At the DFT (r2SCAN) level, Hf5AgBi3(0001) surface [No. 193] shows an E_surf of 1.29 J m-2.